AlCuPd4 in C2/m by r²SCAN => shear modulus 60 GPa, Young's modulus 161 GPa
AgGe2Sb3 in Cc by r2SCAN+rVV10 => shear modulus 21 GPa, Young's modulus 55 GPa